DFT results

hydroxylated m-ZrO2(-111) slab with 4.5 bridge-bonded OH per nm² of surface, surface Zr atom (bonded to 6 O; 1.4 Å below the adsorbate-free surface's top heavy atom) beside the adsorbed product of the step OH* + MeSO3H → O3SMe* + H2O, surface coverage 0.75 nm⁻²
functional: PBEsol ΔSCF on r2SCAN+rVV10 geometries
remark: its lab check passed, but had no case like this; the product may have lower forms; less sure for a transition metal in a compound
Zr 3d5/2 CLS relative to the substrate component: 0.37 eV